{"formula": "the gas-phase ligand exchange Ru(CH2CHCH2)2(cod) + AlCl3 → Ru(CH2CHCH2)(cod)Cl + Al(CH2CHCH2)Cl2", "case": "cod: 1,5-cyclooctadiene", "xc": "ωB97X-D3(BJ)", "length of the newly formed Ru–Cl bond in the first product [Å]": 2.35, "Mayer bond order (MBO) of the newly formed Ru–Cl bond in the first product": 0.82, "Hirshfeld atomic charge of ruthenium in product 1 [e]": 0.41, "Al-C distance (new bond, second product) [Å]": 1.94, "Mayer bond order (MBO) of the newly formed Al–C bond in the second product": 1.52, "Hirshfeld charge on Al in the second product [e]": 0.48}
{"formula": "entrance complex for the RuCl(CO)3 + SiCl4 abstraction channel of the gas-phase RuCl2(CO)3 + SiCl3 reaction", "case": "doublet", "xc": "ωB97X-D3(BJ)", "Ru–Cl separation for the bond that undergoes scission in the reaction [Å]": 2.29, "Mayer bond order of the Ru–Cl bond broken in the reaction": 1.09, "Si–Cl distance (bond formed in the reaction) [Å]": 3.42, "silicon-chlorine bond order from Mayer analysis for the bond that the reaction forms": 0.00}